Simulation summary

## silicon carbide (space group F-43m, No. 216), strained along the (100) plane normal, no lateral cell relaxation
r²SCAN results
remark: not checked against measurements; in r2SCAN an instability sets in before the peak
theoretical strength σ_th without Poisson contraction (uniaxial strain, first Cauchy stress peak): 95.6 GPa
engineering strain corresponding to the ideal tensile strength: 36 %
ideal strength normalized by the longitudinal modulus: 0.231